{"compound": "intermetallic Mg₃Pt₂PdGa₃", "space_group": "P-62m", "method": "HSE06 hybrid DFT", "remark": "doubtful", "density of electronic states g(E) within roughly 0.2 eV on either side of the Fermi level [states/eV per atom]": 0.248}
{"compound": "Zr2B", "space_group": "R-3m", "method": "HSE12s", "calculated band gap [eV]": 0.00}
{"compound": "Ga2Al3PSb4", "space_group": "R3m", "method": "HISS", "calculated band gap [eV]": 1.01}
{"compound": "Ca₂CoO₃ (calcium cobalt oxide)", "space_group": "P-3m1", "method": "PET-OMat-S (machine-learned potential)", "elastic stiffness coefficient c44 [GPa]": 67.47, "ν (Hill average)": 0.283, "polycrystalline longitudinal sound velocity [km/s]": 6.949, "vt (polycrystal) [km/s]": 3.820, "Debye temperature ΘD from the average sound velocity [K]": 546.2}
{"compound": "Ge₂BiGaTe₅", "space_group": "Cm", "method": "r2SCAN meta-GGA", "minimum optical phonon frequency ω_min at the Γ point (imaginary modes negative) [cm-1]": -115.6}
{"compound": "intermetallic Li₈Al", "space_group": "I4/mmm", "method": "r2SCAN meta-GGA", "average volume per atom [A^3/atom]": 19.0}
{"compound": "Ca3SbCl3", "space_group": "Pm-3m", "method": "G0W0+BSE", "n_BSE(589 nm)": 2.068}
{"compound": "Sc3GaAlN5", "space_group": "R3m", "system": "-3% uniaxial strain along [0001]", "method": "GGA-PBEsol", "static dielectric constant ε0": 11.9}